Simulation summary

| crystal | space group | case | method | sum of Ba atomic spin populations [electrons] | sum of Hf atomic spin populations [electrons] | sum of O atomic spin populations [electrons] | sum of Ti atomic spin populations [electrons] |
|---|---|---|---|---|---|---|---|
| monoclinic HfO2 | P21/c | Ba on Hf's site next to Ti on Hf's site, charge -3, spin 1/2, about C1 symmetry | DD-PBE0 on HSE06 geometries | 0.00 | 0.02 | 0.08 | 0.90 |